DFT results

r2SCAN gives largely disordered Al3Zr on amorphous HfO2 with 2 O/nm² between them (remark: a learned potential made the glass) a work function of the metal surface exposed by separating the interface of 4.268 eV and a rigid work of separation of 2.429 J/m².
r2SCAN gives ZrO2 with a Ta3Zn overlayer (remark: a learned potential made the glass) a work function of the metal surface exposed by separating the interface of 4.075 eV and a rigid work of separation of 2.707 J/m².
r2SCAN predicts that HfO2 with a largely disordered Hf3La overlayer, with 4.5 interfacial O atoms per nm² (remark: a learned potential made the glass) has a work function of the metal surface exposed by separating the interface of 3.049 eV.
r2SCAN predicts that HfSiO4 with a crystalline TaZrN2 overlayer, with 7 interfacial O atoms per nm² (remark: a learned potential made the glass) has a work function of the metal surface exposed by separating the interface of 4.579 eV.
r2SCAN predicts that Al2O3 with an InMn overlayer (remark: a learned potential made the glass) has a work function of the metal surface exposed by separating the interface of 4.232 eV and a rigid work of separation of 0.425 J/m².
r2SCAN predicts that ZrO2 with a Nb3Ca overlayer (remark: a learned potential made the glass) has a work function of the metal surface exposed by separating the interface of 2.888 eV and a rigid work of separation of 3.320 J/m².
r2SCAN predicts that HfSiO4 with a crystalline NbC overlayer, with 7 interfacial O atoms per nm² (remark: a learned potential made the glass) has a work function of the metal surface exposed by separating the interface of 5.215 eV.
r2SCAN predicts that ZrO2 with a crystalline Nb3ZrC4 overlayer, with 2 interfacial O atoms per nm² (remark: a learned potential made the glass) has a work function of the metal surface exposed by separating the interface of 4.777 eV and a rigid work of separation of 3.777 J/m².
r2SCAN gives ZrO2 with a BaPt overlayer (remark: a learned potential made the glass) a work function of the metal surface exposed by separating the interface of 2.294 eV and a rigid work of separation of 1.873 J/m².
r2SCAN gives Al2O3 with a largely disordered CuHf overlayer, with 7 interfacial O atoms per nm² (remark: a learned potential made the glass) a work function of the metal surface exposed by separating the interface of 4.205 eV.
r2SCAN predicts that Re3Ti on amorphous Al2O3 (remark: a learned potential made the glass) has a work function of the metal surface exposed by separating the interface of 3.738 eV and a rigid work of separation of 2.873 J/m².
r2SCAN gives HfO2 with a BaCr overlayer (remark: a learned potential made the glass) a work function of the metal surface exposed by separating the interface of 2.539 eV and a rigid work of separation of 2.863 J/m².
r2SCAN predicts that Co3V on amorphous ZrO2 (remark: a learned potential made the glass) has a work function of the metal surface exposed by separating the interface of 4.200 eV and a rigid work of separation of 2.364 J/m².
r2SCAN predicts that Al2O3 with a crystalline MoPt overlayer (remark: a learned potential made the glass) has a work function of the metal surface exposed by separating the interface of 4.823 eV and a rigid work of separation of 2.296 J/m².
r2SCAN gives HfO2 with a crystalline Ir3Ta overlayer (remark: a learned potential made the glass) a work function of the metal surface exposed by separating the interface of 4.777 eV and a rigid work of separation of 2.846 J/m².
r2SCAN predicts that largely disordered Be3Al on amorphous HfO2 with 4.5 O/nm² between them (remark: a learned potential made the glass) has a work function of the metal surface exposed by separating the interface of 4.352 eV.